- sulphohalite (Na$_{6}$S$_{2}$O$_{8}$FCl): SevenNet-l3i5 (machine-learned potential) E$_{form}$ -1.9 eV per atom
- corundum-type In$_{2}$O$_{3}$ (space group #167): PBE E$_{form}$ -1.6 eV per atom; vs experimental value: formation enthalpy -925.92 kJ/mol (α, 298 K)
- BaSrNbO4 (space group I4mm): PBE E$_{form}$ -2.8 eV per atom
- SnGe$_{3}$Se$_{2}$Te$_{2}$ (space group #12): PBE (remark: doubtful: it includes the strain energy of another functional's geometry) E$_{form}$ -0.2 eV per atom